DFT results

| compound | symmetry | method | remark | heat of formation [eV per atom] |
|---|---|---|---|---|
| Zr4NiPdGe2Si2 | Cm | BEEF-vdW | doubtful: it includes the strain energy of another functional's geometry | -0.84 |